Calculated properties

With RPBE//rev-vdW-DF2, we obtain for the reaction Ru(C6H6)(chd)* → Ru(cyclo[CCHCHCHCHCH])(chd)* + H* on Al-terminated RuAl(100) precovered with 22.3 Ru per nm² (1.61 nm² cell, chd: 1,3-cyclohexadiene) (remark: the surface itself rearranges; an adsorbate's ring lies on the surface, and has nearly left its metal; it may split as it lands; the barrier may be far too high, as the path may not begin at the reactant's lowest pose; the program warned about an electronic state; the search may have missed a lower arrangement of the layer; a lower path, on which other bonds change too, may exist; the barrier may be too low, as DFT didn't follow the whole path) a forward activation barrier from the adsorbed reactant of 1.36 eV. Calculations on the reaction AlH(dmap)* → Al(dmap)* + H* on Al/Cu-terminated η2-CuAl(001) (axes b < c < a) (dmap: 1-dimethylamino-2-propoxide) with rev-vdW-DF2 yield a d(Al–H) at the transition state for the bond being cleaved of 2.62 Å, an imaginary frequency of the transition state (magnitude, rigid slab) of 378 cm⁻¹ and a zero-point energy contribution to the forward activation barrier of -0.06 eV.